PET-OMat-S (machine-learned potential) gives Fe2Co4AgSi [R-3m] a ΔEf of -0.05 eV/atom.

MACE-MPA-0 (machine-learned potential) predicts that monoclinic AlCu₂O₄Sc [P2/m] has a ΔEf of -2.31 eV/atom.

SevenNet-l3i5 (machine-learned potential) gives hexagonal perovskite cesium magnesium chloride a cell volume per atom of 30.0 Å3/atom.

rev-vdW-DF2 gives NaPdCdGa2 [P4/nmm] (remark: doubtful) a density of states N(E) averaged over approximately EF ± 0.2 eV of 0.326 states/eV per atom.